1. Bi2In3S7 [C2/m]: HSE06 with spin-orbit coupling calculated bandgap 1.39 eV